GeSbSe3 (space group R-3) was studied in HSE06+D3, where its volume equals 25.3 Å³ per atom. Li13Cr3Mn2Si10HF10 (space group P4/mmm) was studied in r2SCAN, where its volume equals 9.9 Å³ per atom. Within HSEsol, SrLaTi2O5N (space group Pc) is found to have a volume of 11.7 Å³ per atom. Sc3C4 (space group P4/mnc) was studied in r2SCAN, where its volume equals 12.1 Å³ per atom. Within HSEsol, ZnAl3As3S (space group Pmn21) is found to have a volume of 21.7 Å³ per atom. Lu2CrTh3O12 (space group Cmme) was studied in r2SCAN, where its volume equals 13.7 Å³ per atom. NiIr7Si8 (space group Pm) was studied in r2SCAN, where its volume equals 14.0 Å³ per atom. Na5Ge2Se5 (space group P-1) was studied in r2SCAN+rVV10, where its volume equals 24.7 Å³ per atom.